r²SCAN predicts that Au1 Ta2 Ti1 (P4mm, tetragonal) has a volume of 17.4 Å³/atom.

r²SCAN gives Al3 Au4 Ca2 Sn1 (P$\bar{4}$m2, tetragonal) an electrons per atom (filled shells, Au 5d) of 9.6, a band centre from the Fermi level (filled shells, Au 5d) of -5.45 eV, an electrons per atom (filled shells, Al 3p) of 2.6, a band centre from the Fermi level (filled shells, Al 3p) of -3.24 eV, an electrons per atom (filled shells, Sn 5s) of 1.5 and a band centre from the Fermi level (filled shells, Sn 5s) of -7.87 eV.

r2SCAN shifted to the HSE06 gap predicts that Al2MoO6 (P42/mnm) has a refractive index at 589 nm (across c) of 2.40 and a refractive index at 589 nm (along c) of 2.55.

r²SCAN predicts that Ca3PdZn (P21/m) has a resistivity times mean free path along worst axis of 27.7 ×10⁻¹⁶ Ω m².

r2SCAN+rVV10 gives Ir1 La2 Te1 (R3m, rhombohedral) a formation energy of -1.24 eV/atom.

r²SCAN predicts that Co1 Cu1 Hf1 Sn1 (F$\bar{4}$3m, cubic) has a sizes of spin moments (with spin-orbit coupling, Co) of 0.81 μB.

r2SCAN+rVV10 gives K3P11 (Pbcn) an electrons per atom (filled shells, K 3p) of 6.0, a band centre from the valence band top (filled shells, K 3p) of -13.64 eV, an electrons per atom (filled shells, P 3p) of 3.5 and a band centre from the valence band top (filled shells, P 3p) of -3.18 eV.

r²SCAN gives Au7 In2 Si2 Sr1 (C2/m, monoclinic) a mean Bader charge (Sr) of 1.50 e, a mean Bader charge (Au) of -0.71 e, a mean Bader charge (In) of 0.74 e and a mean Bader charge (Si) of 0.99 e.

r2SCAN with spin–orbit coupling gives Zr5Cr (P4/mmm) an orbital moments (spins along c, Cr) of -0.032 μB and an orbital moments (spins along a, Cr) of -0.032 μB.

r2SCAN+rVV10 gives C$_{2}$H$_{3}$CuN$_{4}$ (P2$_{1}$/c, monoclinic) an electrons per atom (filled shells, H 1s) of 0.5 and a band centre from the valence band top (filled shells, H 1s) of -8.33 eV.

r²SCAN gives C2 Re1 U1 (Pnma, orthorhombic) a field gradient Vzz (Re) of 22.9 ×10²¹ V/m², a field gradient's asymmetry (Re) of 0.61, a quadrupole coupling size (Re) of 1073 MHz and a highest NQR line (Re) of 303 MHz.

r²SCAN gives I4 O20 Tl2 U3 (P$\bar{1}$, triclinic) a formation energy of -1.62 eV/atom.